Si(111), with one OH on each top Si atom, reaction O-H* + InMe3 → O-InMe2* + CH4 (first ligand exchange), 1.15 nm² cell / HSE06-D3(BJ)//r2SCAN+rVV10 (remark: r2SCAN+rVV10 missed its lab check on barriers) / forward barrier from the adsorbed state: 0.67 eV / TS energy relative to isolated reactants: -0.18 eV / reverse energy barrier from the product state before desorption: 1.55 eV / maximum rise in energy from any state to a later one on the full reaction and desorption profile: 0.67 eV
Ge(111) whose top-layer Ge atoms each carry one H, etch step I(g) → I (on its neighbour Ge), with the surface's Ge-Ge (the named bond) parted, which frees GeI3 (the first reaction of I• near the Ge-Ge back bond of (*Ge)GeI3), cell area 1.25 nm² / HSE06-D3(BJ)//r2SCAN+rVV10 (remark: this method missed its lab check on barriers; a barrierless path may exist; a lower path may exist; another bond may react more easily; semilocal DFT tends to lower or remove radicals' barriers) / activation energy Ea, referenced to the adsorbed state: 0.82 eV / reverse barrier: 1.27 eV
α-quartz SiO2(0001) surface with 9.7 geminal OH groups per nm², etch step (*O)SiF3 + CH3F(g) → *OCH3 + SiF4(g) (CH3F breaking the last Si-O back bond; once the site has reacted with 1 HF), in-plane cell area of 1.44 nm² / rev-vdW-DF2//r2SCAN+rVV10 (remark: r2SCAN+rVV10 missed its lab check on barriers; other bonds change too) / forward barrier from the adsorbed state: 3.86 eV / TS energy relative to isolated reactants: 3.49 eV / backward activation energy Ea,b (adsorbed products as reference): 3.46 eV
5-coordinated surface site of ScF3 (100), ligand transfer F* + SiCl4 → Cl* + SiFCl3, which hands Cl to a top Sc atom (originally bonded to 5 F), cell area 1.62 nm² / RPBE//r2SCAN+rVV10 (remark: r2SCAN+rVV10 missed its lab check on barriers) / activation energy Ea, referenced to the adsorbed state: 0.73 eV / transition state energy with respect to the separated reactants: 0.96 eV / transition-state energy relative to the adsorbed products: 0.54 eV
GaN(0001), with three Cl for every four top Ga atoms, etch step *GaCl2 + *N + HF(g) + HF(g) → *GaCl2-F + *N-H + HF(g), where F is shared with Ga and Ga (HF splitting its H-F bond over GaCl2 and N, with a second HF as the proton's relay), 1.05 nm² cell / r2SCAN+rVV10 (remark: not checked against measurements; a higher saddle may lie on the way; other bonds change too; the polar slab has an unscreened field; the saddle covers only a later part of the step) / activation energy Ea, referenced to the adsorbed state: 1.86 eV / transition state energy with respect to the separated reactants: 0.66 eV / effective activation energy Ea,eff (largest uphill climb from any state to a later one, desorption included): 1.86 eV
amorphous Si3N4 with 4.3 F and 4.3 NH per nm², etch step (*N)2SiF2 + Cl(g) → (*N)SiClF2 + *N• (Cl• breaking the Si-N back bond, from the Si side; once the site has reacted with 1 HF), one Si at the site coordinated before the step to F at 1.58 and 1.58 Å and N at 1.73 and 1.74 Å, 1.16 nm² simulation cell / rev-vdW-DF2//r2SCAN+rVV10 (remark: r2SCAN+rVV10 missed its lab check on barriers; a barrierless path may exist; a higher saddle may lie on the way; a lower path may exist; any barrier to the etchant's arrival is left out; its edge-sharing tetrahedra may be unusually reactive; one patch of a glass that a learned potential made; one site of one small amorphous model; semilocal DFT tends to lower or remove radicals' barriers; the saddle covers only a later part of the step; the surface is metastable, as it has a lower form) / activation energy Ea, referenced to the adsorbed state: 0.93 eV
GaN(10-10), clean except for one Sc in the nearest like top site not bonded to the site, reaction CH3* + H* → CH4(g) (recombinative desorption) at two bonded surface atoms (Ga-CH3 and N-H), surface supercell of 1.32 nm² / rev-vdW-DF2//r2SCAN+rVV10 (remark: r2SCAN+rVV10 missed its lab check on barriers) / forward reaction barrier, Ea,fwd: 2.37 eV / energy barrier of the reverse surface reaction, from adsorbed products: 1.29 eV
amorphous Si2N2O with 1.7 NH2, 3.4 OH and 3.4 NH per nm², etch step (*NH)2(*O)SiF + HF(g) + NH3(g) → (*NH)2SiF2 + *OH + NH3(g) (HF breaking the Si-O back bond, with NH3 as the proton's relay), at the Si that starts bonded to F at 1.59, O at 1.64, N at 1.69 and N at 1.71 Å, whose 1.64 Å bond breaks, 1.18 nm² cell / RPBE//r2SCAN+rVV10 (remark: r2SCAN+rVV10 missed its lab check on barriers; a proton is already shared or passed in the adsorbed state; its edge-sharing tetrahedra may be unusually reactive; one patch of a glass that a learned potential made; one site of one small amorphous model; the surface is metastable, as it has a lower form) / forward barrier from the adsorbed state: 1.49 eV
amorphous HfF4, ligand transfer F* + HBr → Br* + HF, which hands Br to a top Hf atom (originally bonded to 6 F), 1.39 nm² cell / rev-vdW-DF2//r2SCAN+rVV10 (remark: r2SCAN+rVV10 missed its lab check on barriers; one site of one small amorphous model) / activation energy Ea, referenced to the adsorbed state: 0.38 eV / transition state energy with respect to the separated reactants: 0.01 eV / transition-state energy relative to the adsorbed products: 0.17 eV / effective activation energy Ea,eff (largest uphill climb from any state to a later one, desorption included): 0.60 eV
OH-terminated anatase TiO2(001) with 4.7 terminal OH groups per nm², reaction O-H* + TiBr4 → O-TiBr3* + HBr (first ligand exchange), surface supercell of 1.28 nm² / ωB97M-V//r2SCAN+rVV10 (remark: r2SCAN+rVV10 missed its lab check on barriers; a lower path may exist; other bonds change too) / Ea (relative to the adsorbed state): 0.98 eV / maximum uphill energy along the full pathway through desorption, from any state to any later one: 0.98 eV
bare Si0.5Ge0.5(100) in the p(2×2) buckled-dimer reconstruction, etch step (*Ge)(*GeCl)(*Si)SiCl → (*Ge)(*Si)SiCl2 + *Ge (Cl moving from its neighbour; once the site has reacted with 1 Cl2), in-plane cell area of 1.22 nm² / HSE06-D3(BJ)//r2SCAN+rVV10 (remark: r2SCAN+rVV10 missed its lab check on barriers; one random arrangement of the alloy) / kinetic barrier: 1.31 eV / reverse barrier: 0.13 eV
diamond(110) that is otherwise H-covered, reaction CH3* → CH2* + H* (decomposition of an adsorbed fragment; the group's H moves to a surface C atom that is bonded to its site) at two bonded surface atoms (C-CH3 and bare C), simulation cell of area 1.07 nm² / RPBE//r2SCAN+rVV10 (remark: r2SCAN+rVV10 missed its lab check on barriers) / barrier height ΔE‡: 1.65 eV / reverse barrier: 1.56 eV